First-principles data

Q: What does r2SCAN+rVV10 give for the (112) surface of Cu2SeBr (space group I-42d)?
A: The surface energy is 0.4 J/m².

Task: estimate the r2SCAN+rVV10 result for a (0001)-oriented surface of La₈Te₂S₂I₅ (space group P3̄m1).
Answer: surface energy 0.1 J/m²

Task: estimate the r2SCAN+rVV10 result for the (103) surface of Li2BaSb2 (space group I4/mmm).
Answer: surface energy 0.6 J/m²

Task: estimate the DFT-r2SCAN result for a (0 0 1)-oriented surface of Mo₂PrKO₈ (space group C2/c).
Answer: surface energy 0.5 J/m²

Task: estimate the DFT-r2SCAN result for a (1 0 0)-oriented surface of beta-K₂SO₄.
Answer: surface energy 0.4 J/m²

Q: What does DFT-r2SCAN give for the (112) surface of PbIn16Ge7Te32 (space group I-4) (remark: may be polar)?
A: The surface energy is 0.3 J/m².

Task: estimate the r2SCAN+rVV10 result for the (14-50) surface of Sc3TiO6 (space group R-3) (remark: may be polar).
Answer: surface energy 1.7 J/m²

Task: estimate the DFT-r2SCAN result for a (1 3 4̄)-oriented surface of RuCoSrO₅ (space group C2/c) (remark: perhaps lowered by a distortion).
Answer: surface energy 1.1 J/m²

Q: What does DFT-r2SCAN give for a (101̄1)-oriented surface of Bi₂BaO₆ (space group P3̄1m)?
A: The surface energy is 0.7 J/m².

Task: estimate the DFT-r2SCAN result for a (1 1 0)-oriented surface of In₂Ag₅ (space group Cccm).
Answer: surface energy 0.8 J/m²

Task: estimate the r2SCAN+rVV10 result for a (1 1 0)-oriented surface of In₂BiS₄ (space group Imma).
Answer: surface energy 0.3 J/m²

Q: What does r2SCAN+rVV10 give for a (101̄2)-oriented surface of MgRbCl₃ (space group P6₃/mmc)?
A: The surface energy is 0.4 J/m².

Task: estimate the DFT-r2SCAN result for a (101̄0)-oriented surface of Fe₉Nb₂Zr (space group P3m1).
Answer: surface energy 2.5 J/m²

Q: What does DFT-r2SCAN give for a (1 0 3)-oriented surface of AlMg₂Tm₃ (space group P4/mmm)?
A: The surface energy is 1.1 J/m².

Task: estimate the DFT-r2SCAN result for a (1 0 0)-oriented surface of Ga₂Ba₄NaB₈O₁₈Br₃ (space group P4₂nm).
Answer: surface energy 0.8 J/m²

Task: estimate the DFT-PBEsol result for a (1 1 0)-oriented surface of alpha-AuTi.
Answer: surface energy 1.7 J/m²